Calculated properties

formula  symmetry  system  functional  remark  result
densified a-SiO2  -  one H2O molecule, most stable location in one simulation box, center-to-nearest-atom distance in undisturbed glass: 2.74 Å, shortest contact: H···O 2.10 Å  r2SCAN on r2SCAN+rVV10 geometries  not checked against measurements; the glass is a bond-switching model  dissolution energy (referenced to the free gas, negative if favorable) -0.40 eV
Na atom dissolved interstitially in amorphous Ru50Ta50  -  initially placed in the largest voids and relaxed, averaged over sites  DFT (r2SCAN)  not checked against measurements; a learned potential made the glass  solution energy referenced to bulk Na 2.75 eV; E_sol(TS) of the lowest-barrier hop, ref. bulk Na 4.40 eV
molybdenum mononitride  Pnma  Ru atom occupying a Mo lattice site, chemical-potential range limited by precipitation of the pure elements or by vacancies forming spontaneously, without other compounds as competing phases  PBEsol on r2SCAN geometries  not checked against measurements; the perfect host can distort, which makes this less sure  heat of solution of bulk ruthenium at the Mo-rich limit 1.90 eV; heat of solution of bulk ruthenium at the N-rich limit 0.83 eV
copper dialuminide  I4/mcm  one P atom captured by the Cu monovacancy, P adjacent to 2 Cu and 8 Al, including the cost of creating the Cu vacancy, relative to gas-phase P2 and pure copper  PBEsol on rescaled r2SCAN geometries  not checked against measurements  E_sol (no ZPE) -0.40 eV; energy of solution corrected for zero-point vibrations using r2SCAN frequencies -0.39 eV
zirconium nitride  Fm-3m  Pt interstitial  RPBE on r2SCAN geometries  not checked against measurements; it pushes an atom of N off its site  solution energy of Pt relative to bulk Pt 7.85 eV
titanium nitride  Fm-3m  Li atom occupying a Ti lattice site  optB86b-vdW on r2SCAN geometries  not checked against measurements  dissolution energy of Li with elemental bulk Li and Ti as reference states 1.45 eV
Ga atom dissolved interstitially in amorphous Si4O5N2  -  in charge state +2, E_F = (E_VBM + E_CBM)/2, averaged over the most favourable site per cell  HSE06 on r2SCAN geometries  not checked against measurements; a learned potential made the glass; charge or spin leaves the guest in some cells  E_sol (ref. free Ga atom) 0.14 eV
vitreous Si3N4  -  one N2 molecule, deepest energy well in a single cell, centered 2.52 Å from the closest atom of the undisturbed matrix, with a closest N–N contact of 2.39 Å  r2SCAN+rVV10  not checked against measurements; a learned potential made the glass; for the intact gas, which may also react with the glass  dissolution energy (referenced to the free gas, negative if favorable) 1.17 eV; E_sol(with ZPE) − E_sol(without ZPE) 0.07 eV